BaFeMnP₂ [I-4m2, tetragonal]
functional: r²SCAN
net magnetization: 0.8 μ_B/atom

Nb₂CoAl₄ [Cm, monoclinic]
functional: MS-PBEl
net magnetization: 0.2 μ_B/atom

Mn2GeBr6 [P-31m], P-31m order with 67% unlike pairs
functional: r²SCAN+rVV10
net magnetization: 1.1 μ_B/atom

Co2Pt2PdNi [P4mm], +0.75% biaxial strain in the (001) plane
functional: PBEsol+SOC
net magnetization: 0.9 μ_B/atom